Computed values

crystal	case	theory	remark	⁸⁹Y Fermi contact coupling a_iso [MHz]	A_dip(⁸⁹Y) (A∥ = A_iso + 2A_dip) [MHz]
bixbyite yttria	complex formed by an oxygen self-interstitial and an oxygen self-interstitial, charge -1, spin 1/2, about C1 symmetry, nucleus: Y with 7 O at 2.22 to 2.47 Å, 2.31 Å from the atom with the most spin	DD-PBE0 on HSE06 geometries	this charge is never the stable one; the isotropic part lacks core polarization	-7.94	-2.44